Task: estimate the r2SCAN+rVV10 result for polar orthorhombic (Pca21) Hf0.5Zr0.5O2 with Ti on 6.25% of the cation sites (clamped to the polar phase's (111) plane at +1% biaxial strain, in its own lowest orientation, one quasi-random Hf15Zr15Ti2O64 cell).
Answer: effective coordination number around Ti 5.6, mean bond length around Ti 1.996 Å, effective coordination number around Hf 6.7, mean bond length around Hf 2.133 Å, effective coordination number around Zr 6.7 and mean bond length around Zr 2.147 Å

Q: What does r2SCAN ΔSCF on r2SCAN+rVV10 geometries give for an F atom (bonded to C; F-C 1.31 Å; one of 4 alike) of gaseous hexafluorobutadiene (C4F6) (isolated gas-phase molecule)?
A: The F 1s core ionization energy (vacuum-level reference, calibrated using one measured peak) is 694.76 eV, the F 1s binding energy shift relative to F bonded to H in gas-phase HF is 0.45 eV, the initial-state contribution to the F 1s core-level shift relative to F bonded to H in gas-phase HF is 2.20 eV and the screening contribution to the F 1s binding energy shift with respect to F bound to H in gaseous HF is -1.75 eV.

Q: What does r2SCAN+rVV10 give for the reaction O-H* + Zr(NMe2)4 → O-Zr(NMe2)3* + HNMe2 (first ligand exchange) on monoclinic ZrO2(001) with a bridging hydroxyl coverage of 7.5 OH/nm² (cell cross-section 1.07 nm² parallel to the surface) (remark: crowded by its periodic images)?
A: The change in the pre-reaction adsorption energy on including ZPE is 0.07 eV.

Task: estimate the rev-vdW-DF2 result for the reaction MoF6(g) + B2H6(g) → Mo(s) + 2 BF3(g) + 3 H2(g) (remark: this method missed its lab check, putting depositions too far uphill).
Answer: electronic contribution to the reaction energy -4.82 eV, ΔG at 200 °C with each gas at 1 bar -6.89 eV, ΔG at 300 °C with each gas at 1 bar -7.26 eV and ΔG at 400 °C with each gas at 1 bar -7.63 eV

Q: What does r2SCAN+rVV10 give for a surface Zn atom (bonded to 3 O, and to O of the adsorbate; 1.7 Å below the adsorbate-free surface's top heavy atom) beside intact adsorbed RuO4 on clean amorphous InGaZnO4 (θ = 0.86 nm⁻²) (remark: one small patch, and a learned potential made the glass)?
A: The shortest Zn–O bond length is 1.91 Å, the largest bonded Zn–O distance is 1.97 Å and the surface–adsorbate Zn–O bond length is 2.03 Å.

Q: What does r²SCAN give for an In atom (bonded to 6 O; 2.77 Å from the defect) at interstitial H (charge -1; as a hydroxyl; nearest metals Zn at 2.4 Å, Zn at 2.5 Å, Zn at 2.6 Å, In at 2.8 Å and Zn at 3.1 Å) in amorphous In-Ga-Zn-O (In:Ga:Zn = 1:1:2) (remark: not checked against measurements; a learned potential made the glass; it may ionize in a larger cell; metals trap two of the electrons, and in HSE06 such forms are almost never as stable as charge +1; without the cell's charged background, about 0.2 eV higher per unit of positive charge; with the core hole its sign may differ)?
A: The initial-state indium 1s core-electron binding energy minus its mean value in the film without defects is -0.31 eV and the initial-state indium 1s core-electron binding energy minus that of the same atom without the defect is -0.04 eV.

Task: estimate the r2SCAN ΔSCF on r2SCAN+rVV10 geometries result for a C atom (bonded to 3 H and N; one of 6 alike) of intact adsorbed ZrCp(NMe2)3 on pristine TiN (100) facet (θ = 0.86 nm⁻²) (remark: its lab check passed, but had no case like this).
Answer: C 1s binding energy (referenced to the Fermi level, calibrated to one measured line) 286.31 eV

Task: estimate the PBE0-D3(BJ)//ωB97X-D3(BJ) result for the gas-phase dissociative ionization e⁻ + NbF5(PH3) → NbF5 + PH3⁺ + 2 e⁻ (remark: not checked against measurements).
Answer: thermodynamic threshold energy at 0 K 10.21 eV

Q: What does r2SCAN+rVV10 give for one Mo atom on defect-free freestanding single-layer GaSe (remark: this method missed its lab check)?
A: The depth of the deepest binding site below the free-atom energy (positive if bound) is 2.86 eV and the adsorption energy at the most stable site relative to bulk Mo, negative if more stable than the bulk is 3.13 eV.

Q: What does r2SCAN+rVV10 give for an unsupported 6-cation-layer HfO2 (100) slab cleaved from the centrosymmetric orthorhombic Pbcn phase (planes indexed in a 4.9 × 5.7 × 5.2 Å lattice, strained by +3% along both in-plane axes, bare surfaces) (remark: the same calculation in HSE06 missed its lab check; the k-mesh can miss a band edge)?
A: The E_vac − E_VBM(bulk) averaged over both surfaces is 8.09 eV.

Task: estimate the r2SCAN on r2SCAN+rVV10 geometries result for a C atom (bonded to H and 2 C, and to Rh of the surface) of intact adsorbed hexafluoroacetylacetone (enol) on pristine rhodium (111) substrate (θ = 1.01 nm⁻²).
Answer: ground-state Bader charge of C -0.11 e, Bader atomic charge q(C) in the core-hole final state, hole charge counted -1.14 e and Bader electron gain ΔN of the adsorbate in response to core ionization (overestimates the transferred charge) 0.85

Task: estimate the HISS result for substitutional Ag on the Ga site (Ag_Ga) in monoclinic gallium oxide (6-fold O-coordinated Ga site, mean distance 2.00 Å, total magnetic moment 2 μB for q = 0 and 1 μB for q = -1) (remark: such values missed their lab check).
Answer: FWHM at 0 K of the luminescence from electron capture by a centre of charge 0 0.56 eV